When CW<sub>2</sub> [Pbcn] is calculated with PET-OMAD-S (machine-learned potential), the energy per atom referenced to the P-31m structure is 0.86 meV atom⁻¹.